DFT results

Task: estimate the r²SCAN+rVV10 result for the reaction O-AlMe2* + iPrOH → O-AlMe(OiPr)* + CH4 (co-reactant's ligand exchange; following O-H* + AlMe3 → O-AlMe2* + CH4; the grafted Al is bonded to one O and one OH of the surface) on α-cristobalite SiO2(101) with 4.9 single silanols per nm² (1.63 nm² cell) (remark: not checked against measurements).
Answer: E(pre-reaction complex) − E(surface) − E(gas-phase reactant) -1.14 eV, E(separated products) − E(separated reactants) -1.10 eV, reaction energy at the best site found, after byproduct desorption and relative to the separated reactants -2.05 eV, reaction energy ΔE from non-interacting reactants to adsorbed products, desorption not included -1.42 eV and desorption energy of the gaseous byproduct 0.32 eV

Q: What does rev-vdW-DF2//r²SCAN+rVV10 give for the etch step (*Si)2(*SiCl)SiCl + H(g) → (*Si)(*SiCl)SiHCl + *Si• (H• breaking the Si-Si back bond) on Si(100)-(2×1) surface with every surface dimer terminated by one Cl per atom (cell area 1.18 nm²) (remark: not checked against measurements)?
A: The E_ads of the reactant prior to reaction (more negative = stronger binding) is -0.07 eV and the reaction energy with the separated reactants as the zero of energy is -0.98 eV.